Calculated properties

PBE gives V_{In}^0 (6-fold site) in Ni2In3 [P-3m1] (30-atom cell) a N(E) within ~0.4 eV of E_F of 0.427 states/eV per atom.

LDA predicts that the (10-10) facet of WN [P63mc] (10.0 Å film) has a N(E) within ~0.4 eV of E_F of 0.590 states/eV per atom.

r²SCAN+rVV10 gives C substituting for P (next to 1 Al, 2 B and 1 P) in AlBP2 [C2/m] (1 in 24) a N(E) within ~0.4 eV of E_F of 0.067 states/eV per atom.

PBE gives Ta_{Zr} in Zr2MoRh3 [R-3m] (under -1.5% of biaxial strain in the (0001) plane ({111} on the underlying cubic axes), 1 in 8) a N(E) within ~0.4 eV of E_F of 0.921 states/eV per atom.

PBE predicts that V_{Sn}^0 (site 2 of 2) in AuCu2Sn [Amm2] (32-atom cell) has a N(E) within ~0.4 eV of E_F of 0.341 states/eV per atom.

PBE+D3(BJ) gives Ta_{i}^0 in TaW2MoSe8 [Pmm2] (24-atom cell) (remark: doubtful) a N(E) within ~0.4 eV of E_F of 0.421 states/eV per atom.

r2SCAN gives Mn3Fe3Ge2 [Amm2] a N(E) within ~0.4 eV of E_F of 0.719 states/eV per atom, a spin polarization near E_F of -24.73 % and a maximum spin magnetic moment on a single atom of 2.876 μ_B.

TPSS gives PdCuSn2 [R3] a N(E) within ~0.4 eV of E_F of 0.390 states/eV per atom.

vdW-DF-cx predicts that Ta_{Hf} in Hf2TiN3 [Immm] (10% Ta) has a N(E) within ~0.4 eV of E_F of 0.384 states/eV per atom.

optB88-vdW gives pyrite-type IrS2 a N(E) within ~0.4 eV of E_F of 0.712 states/eV per atom.

GFN1-xTB (tight binding) gives Sc_{Ti} in TiMoS4 [P-6m2] (1 in 4) (remark: doubtful: it relaxed to a cell whose proportions differ from the given one's by over 8%) a N(E) within ~0.4 eV of E_F of 0.432 states/eV per atom.

r2SCAN predicts that PtPd2 [P-3m1] (remark: doubtful) has a N(E) within ~0.4 eV of E_F of 1.489 states/eV per atom.

PBEsol predicts that a neutral Si-on-Sn antisite (next to 1 Si and 3 Sn) in Sn3Si5 [P1] (32-atom cell) has a N(E) within ~0.4 eV of E_F of 0.148 states/eV per atom.

r2SCAN gives Ti2ZrNbSi8 [Cm] a N(E) within ~0.4 eV of E_F of 0.319 states/eV per atom.

PW91 gives Pb_{Ta} (site 3 of 3) in TiTa3NbC5 [R3m] (11.1% Pb) a N(E) within ~0.4 eV of E_F of 0.316 states/eV per atom.

PBE predicts that V_{Sn}^0 in Pt6GaSn [P4/mmm] (32-atom cell) has a N(E) within ~0.4 eV of E_F of 0.643 states/eV per atom.